compound & space group & theory & result & expt. \\
\hline
monoclinic CuNiO(SO$_{4}$) & No. 15 & r²SCANh & computed band gap 2.62 eV & - \\
rhombohedral Sr$_{2}$BN$_{2}$I & No. 166 & r²SCAN+rVV10 & density 4.10 g/cm³; energy above competing phases -11 meV/atom; cohesive energy 5.05 eV/atom & Sr2BN2I (monoclinic): density = 3.936 g/cm³ (calculated from X-ray cell) \\
hexagonal NaBC & No. 194 & DFT-r2SCAN & volume 9.5 Å³ per atom & - \\
KCuAu2S2 & C2/m & DFT-r2SCAN & formation energy -0.55 eV per atom & - \\
CaSb2F12 & R-3 & r²SCAN+rVV10 & magnetic moment 0.00 μB per atom & - \\
orthorhombic YSeCl & No. 62 & DFT-HSE06 & computed band gap 2.07 eV & - \\
tetragonal TbSF & No. 129 & DFT-PBE & density 6.99 g/cm³; energy above competing phases -10 meV/atom & density = 7.04 g/cm³ (tetragonal PbFCl type, X-ray density) \\
monoclinic SrMgTe$_{2}$ & No. 14 & r²SCAN+rVV10 & density 4.38 g/cm³; energy above competing phases 112 meV/atom; cohesive energy 3.62 eV/atom & - \\
cubic In$_{2}$ZrBr$_{6}$ & No. 225 & DFT-HSE06 & computed least direct gap 3.54 eV & - \\
monoclinic LiMnTiO$_{4}$ & No. 15 & r²SCAN+U & volume 10.6 Å³ per atom & - \\
tetragonal LiCuMnS$_{2}$ & No. 93 & DFT-r2SCAN & volume 17.4 Å³ per atom & - \\
trigonal Rb$_{2}$Y$_{2}$SnS$_{6}$ & No. 162 & DFT-r2SCAN & density 3.46 g/cm³; energy above competing phases 43 meV/atom; cohesive energy 4.46 eV/atom & - \\